Computed values

Formula; Symmetry; System; Functional; Remark; Result
Ge8SSe7; Pm, no. 6; shear strain of +3.6% between the [010] and [100] directions; rev-vdW-DF2; -; computed smallest direct gap 0.687 eV
In2AlAsSb2; F222, no. 22; (001) biaxial strain, ε = -1.5%; PBEsol; -; "near-Fermi-level density of states (DOS, window half-width ≈ 0.2 eV) 0.406 states/eV per atom; average in-plane stress (tensile positive) -1.830 GPa"
RuCoNiGe6; P3m1, no. 156; -; MACE-MPA-0 (machine-learned potential); -; C44 33.91 GPa
Si3CSn2; P3m1, no. 156; (0001) biaxial strain, ε = +4.5%; rev-vdW-DF2; -; "near-Fermi-level density of states (DOS, window half-width ≈ 0.2 eV) 0.094 states/eV per atom; energy difference ΔE with respect to the unstrained lattice 40.06 meV per atom; average in-plane stress (tensile positive) 6.333 GPa"
MgHgF4; Cmmm, no. 65; -; PBE; -; "mean electronic dielectric constant ε∞ 2.643; frequency of the lowest Γ-point optical mode (negative values denote imaginary frequencies) 48.09 1/cm"
HfZr2VO8; Amm2; -; PBEsol; -; "near-Fermi-level density of states (DOS, window half-width ≈ 0.4 eV) 0.180 states/eV per atom; spin polarisation of the electronic states near the Fermi level 99.71 %; maximum local spin moment 1.020 μB"
TiO2; P3221; +0.8% biaxial strain in the (0001) plane; rev-vdW-DF2; -; frequency of the lowest Γ-point optical mode (negative values denote imaginary frequencies) 103.7 1/cm
Sn4CuAu3; P-3m1, no. 164; (0001) biaxial strain, ε = +2%; PET-OMat-S (machine-learned potential); -; cell volume per atom 23 Å³ per atom
HfPtS4; P2/m, no. 10; -; optB88-vdW; -; frequency of the lowest Γ-point optical mode (negative values denote imaginary frequencies) -75.78 1/cm
NbSiO4; P2, no. 3; -; vdW-DF-cx; doubtful: it includes the strain energy of another functional's geometry; formation energy -2.4 eV atom⁻¹
corundum V2O3; R-3c; +2.4% uniaxial strain along [0001], other dimensions held; r2SCAN+rVV10; doubtful; "near-Fermi-level density of states (DOS, window half-width ≈ 0.2 eV) 0.565 states/eV per atom; spin polarisation of the electronic states near the Fermi level 91.88 %"
YSc2In2N5; Imm2, no. 44; (001) biaxial strain, ε = +2%; r²SCAN; -; "a-axis lattice constant 3.351 angstrom; cell parameter along the b axis 4.774 angstrom; unit-cell parameter c 16.18 angstrom; crystal density 6.139 g/cm3; mean nearest-neighbor separation 2.300 angstrom; shortest Sc–neighbor distance in the first coordination shell 2.277 angstrom"
La2ScGa9; P-3m1, no. 164; -; PET-OMAD-S (machine-learned potential); -; bulk modulus B 68 GPa
Cs2AgGaCl6; P4/mmm, no. 123; pressure: 4 GPa; PBEsol; -; relative volume change -9.389 %
Cu2InGaSe4; I-4, no. 82; +1.5% uniaxial strain parallel to [001]; PET-OMat-S (machine-learned potential); -; cell volume per atom 24 Å³ per atom
WSSe; -; two-dimensional (2D) nanosheet, +1.5% equibiaxial in-plane strain; PBEsol; -; frequency of the lowest Γ-point optical mode (negative values denote imaginary frequencies) 200.6 1/cm
PbAl2HfO6; R32, no. 155; -; r2SCAN+rVV10; -; electron effective mass m* 0.95 mₑ
In4P2AsSb; P-4m2, no. 115; -; HSE06; -; computed VBM–CBM gap 0.4 eV
CuIn2SnO6; P-6m2; at 5 GPa; r2SCAN+rVV10; -; maximum local spin moment 0.713 μB
BiGaO3; I4/mcm, no. 140; -; PBE; -; "frequency of the lowest Γ-point optical mode (negative values denote imaginary frequencies) -190.6 1/cm; mean electronic dielectric constant ε∞ 7.754; long-wavelength refractive index n∞ averaged over polarisation directions 2.784"
Ga4Al4N7P; Cm, no. 8; (010) biaxial strain, ε = +1.2%; PBEsol; -; "energy difference ΔE with respect to the unstrained lattice 3.576 meV per atom; average in-plane stress (tensile positive) 4.068 GPa"
RuNiSi2; P4/mmm, no. 123; -; PBEsol; without LO-TO splitting; highest phonon wavenumber at q = 0 (without LO–TO splitting) 450 1/cm
LaZn3Si2; P6/mmm, no. 191; -; PBE; -; frequency of the lowest Γ-point optical mode (negative values denote imaginary frequencies) 65.84 1/cm
B2Al3AsSb4; Imm2, no. 44; -; MACE-MPA-0 (machine-learned potential); -; "Hill-averaged shear modulus GH 22.94 GPa; Young's modulus (Voigt–Reuss–Hill average) 61.59 GPa; isotropic Poisson ratio (VRH) 0.342; empirical-model Hv 3.465 GPa; polycrystalline longitudinal elastic wave velocity vl 4.533 km s⁻¹; transverse acoustic velocity vT in polycrystalline form 2.221 km s⁻¹"
Li3Ni3AgO8; R-3m, no. 166; (0001) biaxial strain, ε = +1%; PBEsol; doubtful: the average over energy may be far from the value at the Fermi level itself, and can even change the other way; near-Fermi-level density of states (DOS, window half-width ≈ 0.4 eV) 0.513 states/eV per atom
CdZn3S3Se; P3m1, no. 156; at the lattice parameters of MgZn3S3Se; HSEsol; -; computed smallest direct gap 2.638 eV
Nb3Mo5N8; Cm, no. 8; -; PBE; -; computed VBM–CBM gap 0.0 eV
Ba2NbTiO6; P4/mmm, no. 123; -; r²SCAN; -; near-Fermi-level density of states (DOS, window half-width ≈ 0.2 eV) 0.230 states/eV per atom
LaSbIn2O6; P-3m1; -; MACE-MPA-0+D3(BJ) (machine-learned potential); without LO-TO splitting; highest phonon wavenumber at q = 0 (without LO–TO splitting) 588 1/cm
Al5PAs4; R3m, no. 160; -; PET-MAD-S 1.6 (machine-learned potential); -; "Hill-averaged shear modulus GH 41.13 GPa; Young's modulus (Voigt–Reuss–Hill average) 103.2 GPa; C11 133.4 GPa; C12 42.86 GPa; C13 34.12 GPa; C33 142.5 GPa"
B2 ScAl; -; -; LDA; -; isotropic Poisson ratio (VRH) 0.275
Hg2PbP2; P-4m2, no. 115; pressure: 6 GPa; PBE; -; relative volume change -8.361 %